Computed values

r²SCAN+SOC gives Al1 Cu1 Pt1 [P$\bar{3}$m1] a formation energy of -0.65 eV atom⁻¹.

optB88-vdW predicts that Mg1 O4 Y2 [Cmce] (remark: doubtful: it includes the strain energy of another functional's geometry) has a formation energy of -3.56 eV atom⁻¹.